Q: What does DFT-PBE give for neutral interstitial F (F_i) in ordered Sn0.5Ge0.5O2 (Cmmm, No. 65) (relative to the pure elements, supercell of 24 atoms)?
A: The formation energy is 1.54 eV.

Task: estimate the PET-MAD-S 1.6 (machine-learned potential) result for Ta2WCN2 (Amm2, No. 38).
Answer: softest optical mode frequency at q = 0 (negative if unstable) 129.7 1/cm

Task: estimate the DFT-PBEsol result for ScBi3O4Se2 (Amm2, No. 38).
Answer: electron effective mass 0.55 m_e

Q: What does PBE+D3(BJ) give for ordered NbMoS1.5SeTe1.5 (Pm, No. 6)?
A: The crystal density is 6.692 g/cc, the mean NN distance is 2.511 Å, the a is 5.861 Å, the lattice parameter b is 3.391 Å, the c-axis lattice parameter is 12.77 Å and the β angle of the conventional unit cell is 97.36 °.

Q: What does DFT-PBEsol give for a (111)-oriented body-centered cubic molybdenum surface (6.3 Å thick)?
A: The mean NN distance is 2.595 Å, the slab thickness between the outermost nuclei is 5.020 Å and the smallest interatomic separation is 2.510 Å.

Task: estimate the r2SCAN+D3(BJ) result for a (010)-oriented ordered CdSe0.25Te0.75 surface (Cm, No. 8) (11.5 Å thick).
Answer: E_vac − E_VBM 5.71 eV

Task: estimate the HSE06@PBE result for SnPbGeSi3N8 (Pm, No. 6).
Answer: calculated energy gap 2.26 eV

Q: What does DFT-r2SCAN give for a neutral Si antisite on the C site (Si_C) in Si3CGe2 (P3m1, No. 156) (relative to the pure elements, supercell of 24 atoms) (remark: doubtful: it includes the strain energy of another functional's geometry)?
A: The formation energy is -1.78 eV.

Q: What does PBE+D3(BJ) give for an atomically thin sheet of β-indium monoselenide (thickness of 2 layers)?
A: The cleavage energy is 0.30 J/m².

Task: estimate the DFT-r2SCAN result for ordered Ba0.5Sr0.5ZrO3 (Cmcm, No. 63).
Answer: electron effective mass 0.60 m_e

Q: What does DFT-r2SCAN give for a neutral Ta vacancy (14-fold site) in Ta2Ag (Cmmm) (36-atom cell)?
A: The density of states N(E) averaged over approximately E_F ± 0.4 eV is 0.849 states/eV per atom.

Q: What does DFT-PBEsol give for a Bi dopant on a Sn site (Bi_Sn) (site 1 of 2) in SnGeSiN4 (Pm, No. 6) (substituted fraction x = 1/4)?
A: The a is 8.094 Å, the lattice parameter b is 3.126 Å, the c-axis lattice parameter is 7.905 Å, the average distance from the dopant site to its 4 nearest neighbors is 2.147 Å and the relative change in volume per atom is 0.607 %.

Q: What does DFT-PBE give for a neutral Si antisite on the Ge site (Si_Ge) (3-fold site) in ordered Sn0.25Si1.25Ge0.5C (P3m1, No. 156) (48 atoms per supercell)?
A: The density of states N(E) averaged over approximately E_F ± 0.4 eV is 0.150 states/eV per atom.

Task: estimate the DFT-HSE06 result for ordered InSe0.5S0.5 (P3m1, No. 156).
Answer: calculated energy gap 1.33 eV

Task: estimate the DFT-r2SCAN result for a neutral Cu antisite on the Co site (Cu_Co) in Co-Cu-Sn compound CoCuSn2 (P-3m1, No. 164) (relative to the pure elements, supercell of 36 atoms).
Answer: formation energy -0.30 eV

In the lab, ZnS (zincblende, F-43m) shows an electron affinity of 3.9 eV.
Task: estimate the optB86b-vdW result for a (10-10)-oriented wurtzite zinc sulphide surface (13.1 Å thick).
Answer: E_vac − E_CBM 3.88 eV

Task: estimate the HSE06@PBE result for the gallium aluminum nitride Ga5AlN6 (P31m, No. 157).
Answer: calculated energy gap 3.34 eV

Task: estimate the PBE+D3(BJ) result for an atomically thin sheet of silicon disulfide (P4_2/nmc, No. 137) (thickness of 3 layers).
Answer: calculated minimum direct band gap 2.003 eV

Q: What does DFT-r2SCAN give for MoSeTe (R3m)?
A: The electron effective mass is 0.49 m_e.

Task: estimate the TPSS result for the (11-20) surface of Cd2MgS3 (P3m1) (8.2 Å film) (remark: doubtful: it includes the strain energy of another functional's geometry).
Answer: surface energy per unit area 0.40 J/m²

Q: What does DFT-PBE give for a neutral S antisite on the Se site (S_Se) in WZrS3Se (P3m1, No. 156) (24 atoms per supercell)?
A: The density of states N(E) averaged over approximately E_F ± 0.4 eV is 0.201 states/eV per atom.

Q: What does PET-OMAD-S (machine-learned potential) give for the neutral Te vacancy (V_Te) (next to 2 Sn and 1 Zr) in a sheet of zirconium tin telluride ZrSnTe4 (relative to the pure elements, supercell of 36 atoms)?
A: The formation energy is 0.52 eV.

Task: estimate the SCAN result for an atomically thin sheet of tungsten trisulfide (P4/ncc, No. 130) (thickness of 3 layers).
Answer: E_vac − E_VBM 6.05 eV

Q: What does WC give for phi-AgIn2 (remark: doubtful)?
A: The density of states N(E) averaged over approximately E_F ± 0.4 eV is 0.402 states/eV per atom.